## Pb3Ge2Si (P3m1, trigonal), with the lattice vectors of Sn3Ge2Si
HSE06 results
D(E) averaged from about 0.2 eV below to about 0.2 eV above E_F: 0.045 states/eV per atom